Calculated properties

r2SCAN, calibrated gives PdFeCa2O6 [P21/c] an isomeric shift of the ⁵⁷Fe Mössbauer line of 0.19 mm/s.